Computed values

When a neutral Ru interstitial in SrRuCoO6 [P312] (27-atom cell, from the pure elements) is calculated with DFT-PBEsol, the defect formation enthalpy ΔH_f is -0.99 eV.

We ran SCAN+rVV10 on Ga3AgBa [I4mm] and found that its average DOS within approximately ±0.4 eV of the Fermi level is 0.417 states/eV per atom.

We ran DFT-PBEsol on a (0 0 1)-oriented surface of huanzalaite (magnesium wolframate) (4.9 Å film) and found that its valence band maximum below the vacuum level is 7.78 eV.

We ran rSCAN on Z-phase CrNbN and found that its average DOS within approximately ±0.4 eV of the Fermi level is 0.371 states/eV per atom.

When a Ga_{Ge} center in Cu2Sb-type manganese aluminum germanide [P4/nmm] (1 in 8) is calculated with optPBE-vdW (remark: doubtful: it includes the strain energy of another functional's geometry), the substitutional energy is -0.09 eV.

We ran MACE-MPA-0 (machine-learned potential) on the (100) surface of YPt2Cu [I4/mmm] (4.1 Å film) and found that its surface formation energy is 1.26 J/m^2.

We ran HISS on a (1 1 0)-oriented surface of Pb2Tl2Se3 [C2/m] (4.1 Å film) and found that its EA is 3.22 eV.

When the (100) surface of Ba2As [I4/mmm] (4.9 Å film) is calculated with DFT-HSE06, the calculated E_gap is 0.00 eV.

When a C_{N} center (next to 2 Ga and 2 In) in AlGa2In3N6 [P2] (1 in 12) is calculated with DFT-r2SCAN (remark: doubtful: the moment doesn't fit the electron count, so bands are partly filled on this k-mesh), the total spin magnetic moment of the cell is 0.556 μ_B and the largest atomic spin magnetic moment is 0.170 μ_B.

We ran DFT-HSE06 on ZrTi3V2C6 [C2/m] and found that its average DOS within approximately ±0.4 eV of the Fermi level is 0.259 states/eV per atom.

When a neutral v_{La} center in Al3Ga4CuLa2 [P-4m2] (30-atom cell, from the pure elements) is calculated with DFT-PBEsol, the defect formation enthalpy ΔH_f is 3.73 eV.

When a Na_{Ag} center in AgPd2Te4 [Fd-3m] (1 in 8) is calculated with PET-MAD-S 1.6 (machine-learned potential), the substitutional energy is -0.92 eV.

When a Cl_{Se} center (site 2 of 6) in a sheet of Bi2ScSbSe6 (1 in 24) is calculated with DFT-HSE06 (remark: doubtful), the E_vac − E_F is 4.48 eV.

When a neutral As_{Sb} center (site 1 of 4) in GaIn5As2Sb4 [Pm] (24-atom cell, from the pure elements) is calculated with DFT-PBEsol, the defect formation enthalpy ΔH_f is -0.01 eV.

We ran PBEsol+DMFT on CuPt12Rh3 [P4/mmm] and found that its largest local d moment surviving at long times in the paramagnet is 0.287 μ_B and its largest instantaneous d-shell magnetic moment is 1.300 μ_B.

When a (0 1 0)-oriented surface of ZnCdMgTe3 [Cm] (6.7 Å film) is calculated with HISS+SOC, the EA is 3.25 eV.